Computed values

Q: What does RPBE//rev-vdW-DF2 give for HCOOH* on hfac-precovered Ru(0001) (1.3 hfac/nm²) (1.59 nm² cell, hfac: hexafluoroacetylacetonate) (remark: the same calculation in rev-vdW-DF2 missed its lab check on clean surfaces; an adsorbed state may be short-lived; the clean surface's cell may differ in width)?
A: The adsorption energy difference from the bare surface (positive if weaker) is -0.10 eV.

Task: estimate the r2SCAN+rVV10//rev-vdW-DF2 result for CH$_{3}$CHOH on acac-precovered Rh(111) (1.9 acac/nm²) (1.57 nm² cell, acac: acetylacetonate) (remark: the same calculation in rev-vdW-DF2 missed its lab check on clean surfaces; the slab's lower magnetic state isn't used; the clean surface's cell may differ in width).
Answer: adsorption energy difference from the bare surface (positive if weaker) 0.15 eV

Q: What does optB88-vdW//rev-vdW-DF2 give for HBr adsorbed on Mo(321) precovered with 6.3 Br per nm² (1.11 nm² cell) (remark: the same calculation in rev-vdW-DF2 missed its lab check on clean surfaces; it binds differently on the clean surface)?
A: The adsorption energy difference from the bare surface (positive if weaker) is 0.35 eV.

Task: estimate the optB88-vdW//rev-vdW-DF2 result for NH2NH adsorbed on Ir(111) precovered with 1.2 (EtCp) per nm² (1.61 nm² cell) (remark: the same calculation in rev-vdW-DF2 missed its lab check on clean surfaces; the clean surface's cell may differ in width).
Answer: adsorption energy difference from the bare surface (positive if weaker) 0.37 eV